We ran PET-MAD-S 1.6 (machine-learned potential) on Ag2MgI4 in P-42m and found that its bulk modulus B is 15 GPa.
We ran EAM (force field) on cubic ZrNiCuAl in F-43m, No. 216 (+1.5% (001) biaxial strain, out-of-plane dimension fixed) and found that its strain energy Es is 4.103 meV/atom and its ⟨σ∥⟩ (tension positive) is 2.820 GPa.
When trigonal SnAs2O6F2 in P-3m1, No. 164 is calculated with HSE06+D3 (remark: doubtful: two programs disagree under rVV10), the calculated band gap is 4.17 eV.
When rhombohedral Sn7Si in R3m, No. 160 (+1.5% (11-20) biaxial strain, out-of-plane dimension fixed) is calculated with r²SCAN, the average distance from each atom to its closest neighbor is 2.773 Å, the shortest Si nearest-neighbour distance is 2.637 Å and the maximum distance from Si to its first-shell neighbors is 2.772 Å.
When rhombohedral AgSn3 in R-3m, No. 166 is calculated with r²SCAN, the atomic volume is 25.8 Å³ per atom.
When Ge3In2S6 in R3m is calculated with vdW-DF2 (remark: doubtful: it includes the strain energy of another functional's geometry), the formation energy is -0.43 eV atom⁻¹.
We ran GW (G₀W₀@r2SCAN) on 2H-YCuO2 ((0001) plane strained biaxially by -1%) and found that its calculated lowest direct band-gap energy E_dir is 3.740 eV.
We ran PET-OMat-S (machine-learned potential) on NaGaO2 in I-42d (-1% biaxial strain in the (100) plane) and found that its strain energy Es is 1.016 meV/atom and its ⟨σ∥⟩ (tension positive) is -1.226 GPa.